Calculated properties

## rock-salt VC in Fm-3m
LDA results
D(E) averaged from about 0.4 eV below to about 0.4 eV above EF: 0.543 states/eV per atom

## LiFeAs in P4/nmm
SCAN results
remark: doubtful
D(E) averaged from about 0.4 eV below to about 0.4 eV above EF: 0.571 states/eV per atom

## WSn2 in P6222, (0001) surface, 5.0 Å film
r²SCAN results
surface energy σ: 1.00 J/m^2

## Zn7InS8 in P3m1, middle pair
PBEsol results
defect–defect interaction energy (negative if attractive): -0.168 eV

## fcc Cu(110), 18.9 Å film
PBE+D3(BJ) results
work function Φ: 4.33 eV
experiment: work function 4.7 eV (fcc, (110) face)

## Ga4Se3S3 in P1
RPBE results
remark: doubtful: it includes the strain energy of another functional's geometry
formation energy: -0.56 eV/atom

## TlAuP2 in R3m, (11-20) surface, 8.1 Å film
PBEsol results
work function Φ: 5.19 eV

## C in Fd-3m, neutral C interstitial, 54-atom cell, from the pure elements
LCBOP (force field) results
defect formation enthalpy ΔHf: 10.51 eV